Calculated properties

Crystal & Space group & Functional & CBM effective mass [m_e] \\
\hline
RbCr(CO3)2 & R-3 & r²SCAN+U & 4.00 \\